DFT results

TiSnO4(010) surface [Cmmm, #65], 13.3 Å thick layer | MACE-MPA-0 (machine-learned potential) | surface energy 0.72 J/m^2